DFT results

* monoclinic Al1 In6 [C2/m], (100)-oriented surface, film 11.7 angstroms in thickness: r2SCAN+D3(BJ)-ATM work function 3.96 eV
* hexagonal ordered Ta0.5Nb0.5N [P-6m2], (11-20)-oriented surface, film 4.4 angstroms in thickness: PBEsol work function 3.66 eV